r2SCAN run on tetragonal ZnHfCa in P4/nmm, tetragonal finished: absorption cross section per particle volume (C_abs/V) for a small sphere immersed in water, 400 to 700 nm = 26 μm²/μm³, absorption cross section per particle volume (C_abs/V) for a small sphere immersed in water, 700 to 1350 nm = 5.7 μm²/μm³
r2SCAN run on tetragonal PdSrAs in I41md, tetragonal finished: absorption cross section per particle volume (C_abs/V) for a small sphere immersed in water, 400 to 700 nm = 22 μm²/μm³, absorption cross section per particle volume (C_abs/V) for a small sphere immersed in water, 700 to 1350 nm = 13 μm²/μm³
r2SCAN run on Y3Rh7Cu2 in R-3m finished: absorption cross section per particle volume (C_abs/V) for a small sphere immersed in water, 400 to 700 nm = 14 μm²/μm³, absorption cross section per particle volume (C_abs/V) for a small sphere immersed in water, 700 to 1350 nm = 3.2 μm²/μm³
r2SCAN run on rhombohedral Pt3RhSr2 in R-3m, rhombohedral finished: absorption cross section per particle volume (C_abs/V) for a small sphere immersed in water, 400 to 700 nm = 21 μm²/μm³, absorption cross section per particle volume (C_abs/V) for a small sphere immersed in water, 700 to 1350 nm = 4.3 μm²/μm³
r2SCAN run on orthorhombic Sn2InPt2RhY3 in Amm2, orthorhombic finished: absorption cross section per particle volume (C_abs/V) for a small sphere immersed in water, 400 to 700 nm = 12 μm²/μm³, absorption cross section per particle volume (C_abs/V) for a small sphere immersed in water, 700 to 1350 nm = 5.9 μm²/μm³
r2SCAN run on trigonal Ga2SrBaSi2 in P-3m1, trigonal finished: absorption cross section per particle volume (C_abs/V) for a small sphere immersed in water, 400 to 700 nm = 12 μm²/μm³, absorption cross section per particle volume (C_abs/V) for a small sphere immersed in water, 700 to 1350 nm = 9.5 μm²/μm³
r²SCAN+rVV10 run on hexagonal Mo3WTe4S4 in P-6m2, hexagonal finished: absorption cross section per particle volume (C_abs/V) for a small sphere immersed in water, 400 to 700 nm = 6.9 μm²/μm³, absorption cross section per particle volume (C_abs/V) for a small sphere immersed in water, 700 to 1350 nm = 1.0 μm²/μm³
r2SCAN run on tetragonal Pd3La2Ge4Si in P-4m2, tetragonal finished: absorption cross section per particle volume (C_abs/V) for a small sphere immersed in water, 400 to 700 nm = 17 μm²/μm³, absorption cross section per particle volume (C_abs/V) for a small sphere immersed in water, 700 to 1350 nm = 5.4 μm²/μm³
r2SCAN run on AmP in Fm-3m finished: absorption cross section per particle volume (C_abs/V) for a small sphere immersed in water, 400 to 700 nm = 16 μm²/μm³, absorption cross section per particle volume (C_abs/V) for a small sphere immersed in water, 700 to 1350 nm = 9.7 μm²/μm³
r2SCAN run on monoclinic AlNi2Ba2 in C2/c, monoclinic finished: absorption cross section per particle volume (C_abs/V) for a small sphere immersed in water, 400 to 700 nm = 23 μm²/μm³, absorption cross section per particle volume (C_abs/V) for a small sphere immersed in water, 700 to 1350 nm = 6.3 μm²/μm³
r2SCAN run on MoMnRh2 in I4/mmm finished: absorption cross section per particle volume (C_abs/V) for a small sphere immersed in water, 400 to 700 nm = 7.0 μm²/μm³, absorption cross section per particle volume (C_abs/V) for a small sphere immersed in water, 700 to 1350 nm = 3.2 μm²/μm³
r2SCAN run on Y2ZnSe in Cmcm finished: absorption cross section per particle volume (C_abs/V) for a small sphere immersed in water, 400 to 700 nm = 32 μm²/μm³, absorption cross section per particle volume (C_abs/V) for a small sphere immersed in water, 700 to 1350 nm = 7.4 μm²/μm³
r2SCAN run on cubic Al12W in Im-3, cubic finished: absorption cross section per particle volume (C_abs/V) for a small sphere immersed in water, 400 to 700 nm = 7.1 μm²/μm³, absorption cross section per particle volume (C_abs/V) for a small sphere immersed in water, 700 to 1350 nm = 2.3 μm²/μm³
r2SCAN run on tetragonal RuNb4Ta3 in P4/mmm, tetragonal finished: absorption cross section per particle volume (C_abs/V) for a small sphere immersed in water, 400 to 700 nm = 13 μm²/μm³, absorption cross section per particle volume (C_abs/V) for a small sphere immersed in water, 700 to 1350 nm = 3.6 μm²/μm³
r2SCAN run on monoclinic Zn2AuAg8 in C2/m, monoclinic finished: absorption cross section per particle volume (C_abs/V) for a small sphere immersed in water, 400 to 700 nm = 35 μm²/μm³, absorption cross section per particle volume (C_abs/V) for a small sphere immersed in water, 700 to 1350 nm = 0.65 μm²/μm³
r2SCAN run on tetragonal GaZnHfSc in P4mm, tetragonal finished: absorption cross section per particle volume (C_abs/V) for a small sphere immersed in water, 400 to 700 nm = 14 μm²/μm³, absorption cross section per particle volume (C_abs/V) for a small sphere immersed in water, 700 to 1350 nm = 3.1 μm²/μm³
r2SCAN run on Nb2W4Si5 in Ibam finished: absorption cross section per particle volume (C_abs/V) for a small sphere immersed in water, 400 to 700 nm = 12 μm²/μm³, absorption cross section per particle volume (C_abs/V) for a small sphere immersed in water, 700 to 1350 nm = 5.5 μm²/μm³
r2SCAN run on monoclinic Zn2Au4Ca3 in C2/m, monoclinic finished: absorption cross section per particle volume (C_abs/V) for a small sphere immersed in water, 400 to 700 nm = 25 μm²/μm³, absorption cross section per particle volume (C_abs/V) for a small sphere immersed in water, 700 to 1350 nm = 6.8 μm²/μm³
r2SCAN run on orthorhombic SnTa2Zr in Cmcm, orthorhombic finished: absorption cross section per particle volume (C_abs/V) for a small sphere immersed in water, 400 to 700 nm = 14 μm²/μm³, absorption cross section per particle volume (C_abs/V) for a small sphere immersed in water, 700 to 1350 nm = 5.3 μm²/μm³
r²SCAN+rVV10 run on monoclinic GaSr2GeAs in P21/m, monoclinic finished: absorption cross section per particle volume (C_abs/V) for a small sphere immersed in water, 400 to 700 nm = 13 μm²/μm³, absorption cross section per particle volume (C_abs/V) for a small sphere immersed in water, 700 to 1350 nm = 3.5 μm²/μm³
r2SCAN run on orthorhombic Pt3Rh2Nb3 in Pmmm, orthorhombic finished: absorption cross section per particle volume (C_abs/V) for a small sphere immersed in water, 400 to 700 nm = 8.6 μm²/μm³, absorption cross section per particle volume (C_abs/V) for a small sphere immersed in water, 700 to 1350 nm = 2.8 μm²/μm³
r2SCAN run on V3Co4Zn in P4/mmm finished: absorption cross section per particle volume (C_abs/V) for a small sphere immersed in water, 400 to 700 nm = 7.8 μm²/μm³, absorption cross section per particle volume (C_abs/V) for a small sphere immersed in water, 700 to 1350 nm = 2.8 μm²/μm³
r2SCAN run on Sc4P3S in Cmmm finished: absorption cross section per particle volume (C_abs/V) for a small sphere immersed in water, 400 to 700 nm = 12 μm²/μm³, absorption cross section per particle volume (C_abs/V) for a small sphere immersed in water, 700 to 1350 nm = 11 μm²/μm³
r2SCAN run on tetragonal Al3GaAg4La2 in P-4m2, tetragonal finished: absorption cross section per particle volume (C_abs/V) for a small sphere immersed in water, 400 to 700 nm = 26 μm²/μm³, absorption cross section per particle volume (C_abs/V) for a small sphere immersed in water, 700 to 1350 nm = 6.3 μm²/μm³